Task: estimate the PET-OMat-S (machine-learned potential) result for TaCo₂Ga (No. 225) (-1.2% (001) biaxial strain).
Answer: wavenumber of the lowest-lying optical phonon at the Brillouin zone centre (negative if imaginary) 166.7 1/cm

Task: estimate the PET-OMat-S (machine-learned potential) result for LiLu₂RuO₆ (No. 14) (under uniaxial strain of -2.4% in the [010] direction).
Answer: wavenumber of the lowest-lying optical phonon at the Brillouin zone centre (negative if imaginary) 52.40 1/cm

Task: estimate the DFT (r2SCAN) result for LaCeIr2Ga6 (Amm2) (+2% biaxial strain in the (001) plane, other dimensions held).
Answer: wavenumber of the lowest-lying optical phonon at the Brillouin zone centre (negative if imaginary) 48.33 1/cm

Q: What does DFT (PBEsol) give for Sn₃Ge₈Pb (No. 156) (-0.75% (112̄0) biaxial strain)?
A: The wavenumber of the lowest-lying optical phonon at the Brillouin zone centre (negative if imaginary) is 23.42 1/cm.

Task: estimate the DFT (r2SCAN) result for InGaPAs (P3m1) (+1.6% biaxial strain in the (10-10) plane).
Answer: wavenumber of the lowest-lying optical phonon at the Brillouin zone centre (negative if imaginary) 35.19 1/cm

Task: estimate the DFT (LDA) result for LiCuAl2S4 (I-4) (on the lattice of LiCuAl2Se4).
Answer: wavenumber of the lowest-lying optical phonon at the Brillouin zone centre (negative if imaginary) 88.77 1/cm, mean high-frequency relative permittivity 5.573, n∞ (orientational average) 2.361 and birefringence (ne − no) -0.018

Task: estimate the DFT (r2SCAN) result for Mg₂RuGa₃ (No. 166) (-3% (0001) biaxial strain).
Answer: wavenumber of the lowest-lying optical phonon at the Brillouin zone centre (negative if imaginary) 57.18 1/cm

Task: estimate the DFT (PBEsol) result for HgSnS (No. 31).
Answer: wavenumber of the lowest-lying optical phonon at the Brillouin zone centre (negative if imaginary) 14.07 1/cm

Q: What does PET-OMat-S (machine-learned potential) give for Al₃As₂Sb (No. 157)?
A: The wavenumber of the lowest-lying optical phonon at the Brillouin zone centre (negative if imaginary) is 60.41 1/cm, the average lattice thermal conductivity at 300 K is 27.04 W m⁻¹ K⁻¹, the lattice thermal conductivity κ⊥ (normal to c) at 300 K is 27.82 W m⁻¹ K⁻¹, the c-axis lattice thermal conductivity at 300 K is 25.49 W m⁻¹ K⁻¹ and the orientation-averaged phonon thermal conductivity at 300 K for isotopically pure material is 27.37 W m⁻¹ K⁻¹.

Task: estimate the DFT (r2SCAN) result for Mg₂CdHg₄S₇ (No. 160) (+1.5% (0001) biaxial strain).
Answer: wavenumber of the lowest-lying optical phonon at the Brillouin zone centre (negative if imaginary) 17.27 1/cm

Q: What does hybrid DFT (HSE06) give for CuAuCdGeS₃Te (No. 1) (at p = 4 GPa)?
A: The wavenumber of the lowest-lying optical phonon at the Brillouin zone centre (negative if imaginary) is 25.95 1/cm.

Task: estimate the DFT (PBEsol) result for MoSi₂C₃ (No. 186).
Answer: wavenumber of the lowest-lying optical phonon at the Brillouin zone centre (negative if imaginary) 74.49 1/cm

Q: What does DFT (PBEsol) give for Al₂TeSe₄ (No. 87) (at p = 1.5 GPa)?
A: The wavenumber of the lowest-lying optical phonon at the Brillouin zone centre (negative if imaginary) is 95.40 1/cm, the average lattice thermal conductivity at 300 K is 4.692 W m⁻¹ K⁻¹, the lattice thermal conductivity κ⊥ (normal to c) at 300 K is 4.167 W m⁻¹ K⁻¹, the c-axis lattice thermal conductivity at 300 K is 5.742 W m⁻¹ K⁻¹ and the orientation-averaged phonon thermal conductivity at 300 K for isotopically pure material is 4.822 W m⁻¹ K⁻¹.

Q: What does Stillinger-Weber (force field) give for ordered Hg₀.₇₅Zn₀.₂₅Se (No. 160) (+1% (112̄0) biaxial strain)?
A: The wavenumber of the lowest-lying optical phonon at the Brillouin zone centre (negative if imaginary) is 30.43 1/cm.

Q: What does DFT (r2SCAN) give for Ag₂CdPbS₂Se₂ (No. 42)?
A: The wavenumber of the lowest-lying optical phonon at the Brillouin zone centre (negative if imaginary) is 26.40 1/cm.

Task: estimate the rigid-ion Morse (force field) result for cassiterite (SnO₂) (+2% (100) biaxial strain).
Answer: wavenumber of the lowest-lying optical phonon at the Brillouin zone centre (negative if imaginary) 169.2 1/cm

Task: estimate the hybrid DFT (HSE06) result for PtNi₂Al (No. 119).
Answer: wavenumber of the lowest-lying optical phonon at the Brillouin zone centre (negative if imaginary) -140.5 1/cm

Task: estimate the DFT (PBEsol) result for V₂Pd₅Rh (No. 139).
Answer: wavenumber of the lowest-lying optical phonon at the Brillouin zone centre (negative if imaginary) -39.22 1/cm

Q: What does DFT (r2SCAN) give for RaAuSeF (No. 129) (ε_biax = -1.5% in the (110) plane, all other strains zero)?
A: The wavenumber of the lowest-lying optical phonon at the Brillouin zone centre (negative if imaginary) is -61.53 1/cm.

Task: estimate the DFT (r2SCAN) result for high-pressure clinoenstatite (MgSiO₃) (-0.75% (001) biaxial strain).
Answer: wavenumber of the lowest-lying optical phonon at the Brillouin zone centre (negative if imaginary) 171.0 1/cm

Q: What does MACE-MPA-0 (machine-learned potential) give for LiSbS (No. 11)?
A: The wavenumber of the lowest-lying optical phonon at the Brillouin zone centre (negative if imaginary) is 29.21 1/cm.

Task: estimate the hybrid DFT (HSE06) result for NbP (No. 62) (in the unit cell of WP).
Answer: wavenumber of the lowest-lying optical phonon at the Brillouin zone centre (negative if imaginary) 147.9 1/cm

Q: What does vdW-DF2 give for ε-CoSi (under uniaxial strain of -1.5% in the [111] direction)?
A: The wavenumber of the lowest-lying optical phonon at the Brillouin zone centre (negative if imaginary) is 149.7 1/cm.

Q: What does DFT (PBEsol) give for Lu3NbN4 (Cmmm)?
A: The wavenumber of the lowest-lying optical phonon at the Brillouin zone centre (negative if imaginary) is 114.3 1/cm.

Task: estimate the DFT (PBEsol) result for Hg₃Zn₃S₅Se (No. 156).
Answer: wavenumber of the lowest-lying optical phonon at the Brillouin zone centre (negative if imaginary) 21.29 1/cm

Task: estimate the rVV10 result for V₃S₂ (No. 139) (at p = 3 GPa).
Answer: wavenumber of the lowest-lying optical phonon at the Brillouin zone centre (negative if imaginary) 88.58 1/cm

Q: What does CHGNet 0.3.0 (machine-learned potential) give for VFe₃ (No. 221) (under uniaxial strain of +0.5% in the [111] direction)?
A: The wavenumber of the lowest-lying optical phonon at the Brillouin zone centre (negative if imaginary) is 146.3 1/cm.

Task: estimate the DFT (PBEsol) result for TaRuNiCu (Pmmm).
Answer: wavenumber of the lowest-lying optical phonon at the Brillouin zone centre (negative if imaginary) 146.6 1/cm

Q: What does DFT (PBEsol) give for Sr₂GeO₄ (No. 139) (+1.5% (001) biaxial strain)?
A: The wavenumber of the lowest-lying optical phonon at the Brillouin zone centre (negative if imaginary) is 120.7 1/cm, the average lattice thermal conductivity at 300 K is 6.497 W m⁻¹ K⁻¹, the lattice thermal conductivity κ⊥ (normal to c) at 300 K is 6.444 W m⁻¹ K⁻¹, the c-axis lattice thermal conductivity at 300 K is 6.604 W m⁻¹ K⁻¹ and the orientation-averaged phonon thermal conductivity at 300 K for isotopically pure material is 6.522 W m⁻¹ K⁻¹.

Q: What does hybrid DFT (HSE06) give for Cd₄HgSeTe₄ (No. 82) (ε = +2.4% along [110], all other strain components zero)?
A: The wavenumber of the lowest-lying optical phonon at the Brillouin zone centre (negative if imaginary) is 34.96 1/cm.

Task: estimate the LDA+SOC result for Ti₂Mg (No. 139).
Answer: wavenumber of the lowest-lying optical phonon at the Brillouin zone centre (negative if imaginary) 151.6 1/cm

Q: What does MACE-MPA-0 (machine-learned potential) give for NbVMo₂ (No. 123)?
A: The wavenumber of the lowest-lying optical phonon at the Brillouin zone centre (negative if imaginary) is 166.2 1/cm.